With PBEsol, we obtain for a (100)-oriented surface of orthorhombic Sc2Se2Te (Immm, No. 71) (3.9 Å film) an electron affinity of 4.34 eV.
With r2SCAN, we obtain for a neutral interstitial copper atom (Cu_i) in monoclinic ordered Ba2AuAs0.5P0.5 (P2/m, No. 10) (32-atom cell, from the pure elements) a defect formation energy of 0.71 eV.
With r2SCAN, we obtain for YCuMnGe2 (I-4m2) a lattice constant a of 4.053 Å and a lattice constant c of 10.62 Å.
With r²SCAN+D3(BJ)-ATM, we obtain for the neutral oxygen vacancy (V_O) (site 5 of 6) in monoclinic magnesium cadmium zinc oxide MgCdZn4O6 (Pm, No. 6) (24-atom cell, from the pure elements) a defect formation energy of 4.71 eV.
With r²SCAN+SOC, we obtain for the neutral ruthenium vacancy (V_Ru) in tetragonal intermetallic Sr3Ru4Sn4 (I-42m, No. 121) (33-atom cell) a density of states within about 0.4 eV of the Fermi level of 0.626 states/eV per atom.
Calculations on orthorhombic intermetallic Ca2Al3 (Fdd2, No. 43) with r²SCAN+D4 yield a density of states within about 0.2 eV of the Fermi level of 0.458 states/eV per atom.
With MN12-SX, we obtain for monoclinic gold thallium bromide AuTlBr4 (C2/m, No. 12) (remark: doubtful) a calculated widest gap near the Fermi level of 1.769 eV.
With PBEsol, we obtain for triclinic Sc13Ag13S2O24 (P-1, No. 2) (close pair) an interaction energy of the pair (negative for attraction) of -0.135 eV.
Calculations on monoclinic intermetallic LaPd (P2_1/m, No. 11) with BEEF-vdW yield a volume of 26.5 Å³ per atom.
Calculations on monoclinic intermetallic Hf2RuAu6 (C2/m, No. 12) with r²SCAN+SOC yield a density of states within about 0.2 eV of the Fermi level of 0.346 states/eV per atom.
Calculations on orthorhombic ordered Li3As0.5P0.5 (Amm2, No. 38) with PBEsol yield a volume of 15.0 Å³ per atom.
With HSE06, we obtain for the (001) surface of NbPt8 (I4/mmm) (5.9 Å film) a work function of 5.26 eV.